With MACE-MPA-0 (machine-learned potential), we obtain for Ni3Ga (Pm-3m) a frequency of the lowest Γ-point optical mode (negative values denote imaginary frequencies) of 158.1 cm⁻¹.
Calculations on ZrO2 (Fm-3m) (on the lattice of CeO2) with PBEsol yield a frequency of the lowest Γ-point optical mode (negative values denote imaginary frequencies) of -145.6 cm⁻¹.
With PBEsol, we obtain for ZrPb3 (I4/mmm) a frequency of the lowest Γ-point optical mode (negative values denote imaginary frequencies) of 46.13 cm⁻¹.
With SevenNet-l3i5 (machine-learned potential), we obtain for tin dioxide (P4₂/nmc, tetragonal) a frequency of the lowest Γ-point optical mode (negative values denote imaginary frequencies) of -43.52 cm⁻¹.
With PET-OMAD-S (machine-learned potential), we obtain for Ir2GaBi (P-6m2) a frequency of the lowest Γ-point optical mode (negative values denote imaginary frequencies) of 84.47 cm⁻¹.
With PBEsol, we obtain for SnGe₂O₆ (C222, orthorhombic) (at the lattice parameters of TiGe₂O₆) a frequency of the lowest Γ-point optical mode (negative values denote imaginary frequencies) of -138.2 cm⁻¹.
Calculations on Ca₂TiSnO₆ (P4/mmm, tetragonal) with rigid-ion Morse (force field) yield a frequency of the lowest Γ-point optical mode (negative values denote imaginary frequencies) of 72.52 cm⁻¹.
Calculations on LaLuTi2O6 (I-42m) with SevenNet-0 (machine-learned potential) yield a frequency of the lowest Γ-point optical mode (negative values denote imaginary frequencies) of -172.0 cm⁻¹.
With PBE, we obtain for rhombohedral KAsF6 (R-3) (remark: doubtful) a frequency of the lowest Γ-point optical mode (negative values denote imaginary frequencies) of 32.69 cm⁻¹.
Calculations on EuGe2-type calcium disilicide with PBE yield a frequency of the lowest Γ-point optical mode (negative values denote imaginary frequencies) of 173.5 cm⁻¹.
Calculations on bismuth-I with PBE yield a frequency of the lowest Γ-point optical mode (negative values denote imaginary frequencies) of 73.06 cm⁻¹.
With PBE, we obtain for germanium nitride (Fd3̄m, cubic) (at the lattice parameters of Si₃N₄) a frequency of the lowest Γ-point optical mode (negative values denote imaginary frequencies) of 162.3 cm⁻¹, an average ε∞ of 5.750, a directionally averaged long-wavelength refractive index of 2.398 and a Δn (ne − no) of 0.000. Experimentally, Ge3N4 (phase not stated) has a refractive index of 2.11 (sputtered film, middle of transparent range).